Q: What does HSE06 hybrid DFT give for ordered Ge0.7Si0.3 (R3m) (biaxial ε∥ = -1.5%, (0001) plane)?
A: The calculated bandgap energy is 0.9 eV.

Q: What does RPBE give for Cu2ScAlO4 (P-3m1) (on the lattice of Cu2GaAlO4)?
A: The calculated bandgap energy is 1.8 eV.